LDA predicts that 15R-ZnS (started as R3m (form 2)) (remark: doubtful: it includes the strain energy of another functional's geometry) has a relative energy E$_{rel}$ vs. the R3m (form 1) polymorph of -0.29 meV per atom.